LaPd<sub>2</sub>Pt<sub>3</sub> intermetallic (P6/mmm) | DFT-r2SCAN | imaginary part of the interband dielectric function at 0.5 eV 57 | imaginary part of the interband dielectric function at 0.75 eV 25 | imaginary part of the interband dielectric function at 1 eV 37 | imaginary part of the interband dielectric function at 1.25 eV 33 | imaginary part of the interband dielectric function at 1.5 eV 33 | imaginary part of the interband dielectric function at 2 eV 25